First-principles data

When Mn10HfSi2 (#63) is calculated with r2SCAN, the (ρλ)_max (worst transport axis) is 47.2 ×10⁻¹⁶ Ω m² and the current spin polarization is 4 %.
When Ti4ZnSbN2 (P-6m2) is calculated with r2SCAN, the (ρλ)_max (worst transport axis) is 46.7 ×10⁻¹⁶ Ω m².
We ran r2SCAN on CuIr3La2Si4 (#115) and found that its (ρλ)_max (worst transport axis) is 44.5 ×10⁻¹⁶ Ω m².
We ran r2SCAN on In2Ir3Mg (#123) and found that its (ρλ)_max (worst transport axis) is 20.4 ×10⁻¹⁶ Ω m².
We ran r2SCAN on Au5Li4 (#139) and found that its (ρλ)_max (worst transport axis) is 21.8 ×10⁻¹⁶ Ω m².
When Li2CoIn8 (P4/mmm) is calculated with r2SCAN, the (ρλ)_max (worst transport axis) is 26.3 ×10⁻¹⁶ Ω m².
When SnIn2Pd5 (#139) is calculated with r2SCAN, the (ρλ)_max (worst transport axis) is 11.8 ×10⁻¹⁶ Ω m².
We ran r2SCAN on Sn2Pd5La2 (#123) and found that its (ρλ)_max (worst transport axis) is 18.1 ×10⁻¹⁶ Ω m².